Computed values

## Pu₂BiSb (P4/mmm)
HSE06 results
calculated electronic band gap: 0.00 eV